Computed values

formation of CH3SiH2Si(CH3)2CH3 from Si(CH3)4 and SiH2 via gas-phase insertion by r²SCAN-D4//ωB97X-D3(BJ) -> reaction enthalpy ΔH_r (298 K) -237.5 kJ/mol
monolayer MoS2, with one top S in 16 missing, etch step SF6(g) → F (on 3 Mo) + SF5 (near the surface, with no covalent bond to it), where the SF5 is held as an anion (SF6 breaking its S-F bond), cell area 1.40 nm² by HSE06-D3(BJ)//r²SCAN+rVV10 (remark: its k-points omit Γ, so the gap may be too wide) -> calculated pre-reaction bandgap of the thin slab with surface states 1.68 eV, slab valence band maximum (VBM) including surface states, relative to vacuum, before reaction -6.28 eV, vacuum-referenced lowest unoccupied eigenvalue of the slab prior to the step -4.60 eV, calculated electronic gap of the thin slab model at the TS geometry, counting surface states 1.42 eV, calculated E_gap (thin slab, incl. surface states, products adsorbed) 1.35 eV
amorphous InZnO_x (In/Zn = 5/1), In atom (neighbours O at 2.03, 2.15, 2.16, 2.31 and 2.36 Å; H at 1.82 Å; nearest metal Zn at 2.98 Å; 1.82 Å from the defect) at interstitial H (charge -1; as H on metal; nearest metals In at 1.8 Å, In at 2.6 Å, In at 2.7 Å, In at 3.0 Å and In at 3.1 Å) by LAK ΔSCF on r²SCAN geometries (remark: not checked against measurements; a learned potential made the glass; usually not the lowest form at this charge; without the cell's charged background, about 0.2 eV higher per unit of positive charge) -> ΔE_B(In 3d) with respect to the pristine-film In average -0.60 eV
single N_Al defect in the first atomic layer of Al3Sc(111) (Al/Sc termination), structural relaxation displaces nitrogen from the site by r²SCAN+rVV10 on rescaled rev-vdW-DF2 geometries (remark: the same calculation in rev-vdW-DF2 missed its lab check on pure metals) -> substitution energy E_sub with NH3 gas minus 3/2 H2 as the N reservoir and solid Al as the Al reservoir 0.40 eV, segregation energy relative to the equivalent site 4.9 Å below the surface (negative if this site is favored) -0.61 eV
wurtzite ZnO, (0001) film at +2% biaxial strain, uniform polarization reversal through the layered hexagonal structure by DFT-PBEsol (remark: not checked against measurements) -> switching barrier E_b 155.8 meV per formula unit
In2O3 with an amorphous structure, O atom (bonded to 3 In; 3.70 Å from the defect) at interstitial H (charge -1; as H on metal; nearest metals In at 1.8 Å, In at 2.0 Å, In at 3.1 Å, In at 3.4 Å and In at 3.4 Å) by HSE06 on r²SCAN geometries (remark: such values missed their lab check; a learned potential made the glass; usually not the lowest form at this charge; includes a lasting rearrangement of the glass) -> ¹⁷O quadrupole coupling constant (C_Q) 4.27 MHz
Ru(0001) with a quarter monolayer of atomic oxygen adsorbed at hcp hollows in a (2×2) arrangement, intact adsorbed AlMe2(OiPr), at a coverage of 0.99/nm² by r²SCAN on r²SCAN+rVV10 geometries -> Φ_(surface+adsorbate) 4.94 eV
aqueous Zr-O scission with HF2⁻ as the etching species (Zr(OH)2F-OZr(OH)3 cluster for ZrO2), plus 3 explicit H2O, etchant conc. 1 M, route beginning with attachment of the incoming group to the metal by LC-ωPBE-D3(BJ)/SMD//B3LYP-D4 (remark: this method missed its lab check; includes the metal's uptake of water; the metal may hold too few waters; forms with a further bridge, which can be much lower, were left out) -> Gibbs free energy of the reactant complex relative to the separated reactants at 25 °C -59.8 kJ/mol, Gibbs free energy change at 25 °C from the separated reactants to transition state 1 (Zr-F bond-forming step) -44.9 kJ/mol, Gibbs free energy at 25 °C of intermediate Int1 (after the metal binds a new ligand other than water, before bond cleavage) referenced to the infinitely separated reactants -119.2 kJ/mol, relative free energy of TS2 at 25 °C (Zr-F bond formation, separated reactants taken as zero) -80.5 kJ/mol, Gibbs free energy change at 25 °C from the separated reactants to the second intermediate, with the bond intact and a new non-water ligand on the metal center -156.1 kJ/mol, G_rel of the 3rd TS (Zr-O bond-breaking step, T = 25 °C, zero at isolated reactants) -96.4 kJ/mol
low-density amorphous InGaZnO4 (5.24 g/cm³), Zn atom (bonded to 3 O; 2.88 Å from the defect) at interstitial H (charge +1; as a hydroxyl; nearest metals Ga at 2.4 Å, Zn at 2.7 Å, Zn at 2.9 Å, Zn at 2.9 Å and Ga at 3.1 Å) by DFT-r2SCAN (remark: such values missed their lab check; a learned potential made the glass) -> ⁶⁷Zn quadrupolar coupling constant C_Q 46.4 MHz, η_Q 0.64
adsorbed WO2Cl2 on bare Cu(111), coverage 1.14 per nm², reacted: split into WO2Cl (on Cu) and Cl (on Cu), 1 W-Cl bond opened by vdW-DF2 (remark: the same calculation in r2SCAN+rVV10 missed its lab check; other products may be lower) -> reactive adsorption energy from the gas (negative if exothermic) -0.60 eV
SnO2 (P42/mnm) with F on 1.04% of the O sites (5.7×10²⁰ cm⁻³), periodic array of neutral dopants, at the undoped r2SCAN lattice, no spin-orbit coupling by LAK on r²SCAN geometries (remark: not checked against measurements) -> number of delocalised electrons contributed per dopant 1
the aqueous oxidation of the Ge-H bond of GeH2(SiH3)-H (a cluster model of SiGe) by peracetic acid, 3 further explicit waters, etchant at 1 mol/L, one-step oxidation by ωB97M-V/SMD//B3LYP-D4 (remark: this method missed its lab check) -> Gibbs free energy of the reactant complex relative to the separated reactants at 25 °C 23.8 kJ/mol, Gibbs energy ΔG of the post-reactive complex relative to the reactants at infinite separation (25 °C) -335.9 kJ/mol